1. amorphous InGaZnO₄ with a low mass density of 4.75 g cm⁻³, H atom (neighbours Ga at 1.56 Å (which has 3 O); nearest O at 2.65 and 2.73 Å) at interstitial H (charge -1; as H on metal; nearest metals Ga at 1.6 Å, Zn at 2.4 Å, Ga at 3.3 Å, Zn at 3.4 Å and Zn at 3.5 Å): DFT-r2SCAN (remark: such values missed their lab check, which had only other elements; a learned potential made the glass; usually not the lowest form at this charge) NQCC C_Q for ²H 0.069 MHz, EFG asymmetry parameter η 0.10
2. amorphous multicomponent oxide with In, Ga and Zn cations in a mole ratio of 5:1:6, H atom (neighbours Zn at 1.75 Å (which has 3 O), In at 1.89 Å (5 O); nearest O at 2.82 and 2.84 Å) at an O vacancy holding one H (charge +1; as H on metal; the missing O was bonded to 1 In, 1 Ga and 2 Zn; nearest metals Zn at 1.9 Å, In at 2.0 Å, Ga at 2.9 Å, Zn at 3.5 Å and Zn at 3.6 Å): LAK on r2SCAN geometries (remark: such values missed their lab check, which had only other elements; a learned potential made the glass; includes a lasting rearrangement of the glass) NQCC C_Q for ²H 0.057 MHz, EFG asymmetry parameter η 0.27